DFT results

Compound, Functional, Remark, log10 of the maximum achievable doping in cm⁻³
"900 °C-grown WS2 + 50% WSe2 alloy (anion share 0.7, Nb dopant at 10^19.6 atoms/cm³)", VASP (PBEsol with hybrid band edges), "in holes, at the solubility limit", 20.48